Simulation summary

| compound | symmetry | functional | result |
|---|---|---|---|
| C16H18Cl2N4 | P-1 | r2SCAN+rVV10 | hole effective mass at 9° from the normal to the bc plane 9.1 m_e; mh* (9° from b) 12 m_e |
| WCoSrO6 | C2 | r2SCAN+U | hole effective mass at 3° from the c axis 4.4 m_e; hole effective mass at 3° from the normal to the bc plane 4.5 m_e; mh* (∥ b) 4.7 m_e |
| Fe6O7F5 | P1 | r2SCAN+U | hole eff. mass (7° from [10−1]) 1.8 m_e; hole eff. mass (19° from [1−10]) 7.3 m_e; hole eff. mass (18° from [110]) 17 m_e |
| C2H8NO5P | P21/c | r2SCAN+rVV10 | mh* (∥ b) 4.6 m_e; effective mass of holes in the [101] direction 21 m_e |
| Tc2RbCsO8 | R-3m | r2SCAN | basal-plane hole effective mass 13 m_e; effective hole mass along the crystallographic c axis 4.2 m_e |
| Cs8Sb2Se | Immm | r2SCAN+rVV10 | mh* (∥ b) 0.66 m_e; hole effective mass along the a axis 1.4 m_e; effective hole mass along the crystallographic c axis 3.9 m_e |
| Cd2ZnAsI3 | Pm | r2SCAN+rVV10 | mh* (∥ b) 0.15 m_e; hole effective mass at 5 degrees from the crystallographic a direction 2.0 m_e; hole effective mass at 5° from the c* axis 2.8 m_e |
| PtCeBr6 | C2/m | r2SCAN+rVV10 | hole eff. mass (6° from [10−1]) 0.80 m_e; hole eff. mass (3° from [101]) 5.4 m_e |
| C20H40CuN6O6 | P-1 | r2SCAN+rVV10 | hole eff. mass (2° from [1−10]) 20 m_e |
| Co2FeV3P6O24 | P1 | r2SCAN+U | hole effective mass at 6° from the c axis 5.4 m_e; effective hole mass at 12 degrees from the direction perpendicular to the a–c plane 29 m_e |
| SnRbCsCl6 | P312 | r2SCAN+rVV10 | basal-plane hole effective mass 44 m_e; effective hole mass along the crystallographic c axis 17 m_e |
| orthorhombic AgSCN | Pnnm | r2SCAN | effective hole mass along the crystallographic c axis 1.3 m_e; hole effective mass along the a axis 1.3 m_e; mh* (∥ b) 1.4 m_e |